| Compound | Space group | System | Functional | Remark | Calculated bandgap [eV] |
|---|---|---|---|---|---|
| tetragonal Pb₂ScTaO₆ | P4/mmm, no. 123 | - | PBEsol0 | - | 3.81 |
| tetragonal Hg₅S₄Te | I4̄, no. 82 | - | WC | - | 0.00 |
| BeSe2 | Pa-3 | at 2 GPa | PBEsol+D3 | - | 0.40 |
| orthorhombic LiAgScAlSe₄ | Ama2, no. 40 | - | PBE0 | - | 2.00 |
| trigonal Cs₂LiMnH₆ | P3̄m1, no. 164 | - | CAM-B3LYP | - | 6.29 |
| rhombohedral Ge₃Sn₃C₄ | R3m, no. 160 | - | PBEsol | - | 0.00 |
| tetragonal Rh₄CuAl₅ | P4/mmm, no. 123 | +2.4% (001) biaxial strain | LAK | - | 0.00 |
| monoclinic BaHfSb₂O₈ | C2/m, no. 12 | - | HSE06 | - | 4.34 |
| monoclinic Ge₂Sb₄SeTe₇ | Pm, no. 6 | +3.38% shear, axes [010] and [001] | evGW@r2SCAN | doubtful | 0.41 |
| monoclinic AuBiTe | C2/c, no. 15 | +1.6% (001) biaxial strain | HSE06 | - | 0.50 |
| MgBeSnPbAs4 | C2 | - | HSE06 | - | 0.66 |
| Cu6V2S4TeSe3 | Cm | +1% biaxial strain in the (001) plane, other dimensions held | HSE06 | - | 1.65 |
| Pd2Au2Al | I4/mmm | - | r²SCAN | - | 0.00 |
| trigonal Ga₂InPAs₂ | P3m1, no. 156 | biaxially strained by +3% in the (0001) plane, cell otherwise fixed | r²SCAN | - | 0.31 |
| monoclinic TaVSi₆C₈ | Pm, no. 6 | - | PBEsol | - | 0.00 |
| tetragonal RuMoS₄Cl | P4/nmm, no. 129 | - | vdW-DF2 | - | 0.00 |
| tetragonal TaRu | P4/mmm, no. 123 | P = 8 GPa | BLYP | - | 0.00 |
| monoclinic LuSbO₄ | P2₁/c, no. 14 | - | HSE06 | - | 4.36 |
| orthorhombic Zr₂WRu₃Si₃ | Amm2, no. 38 | +3% (001) biaxial strain | LDA | - | 0.00 |
| cubic TiMnPtAl | F4̄3m, no. 216 | - | r²SCAN | - | 0.47 |
| cubic ZnTiF₆ | Fm3̄m, no. 225 | P = 8 GPa | LC-ωPBE | - | 12.16 |
| orthorhombic MnRu | Imma, no. 74 | - | PBEsol+SOC | - | 0.00 |
| B19 TiPd | Pmma | - | HSE06 | - | 0.00 |
| Mn3Zn11 | Immm | -3% biaxial strain in the (001) plane, other dimensions held | r²SCAN | - | 0.00 |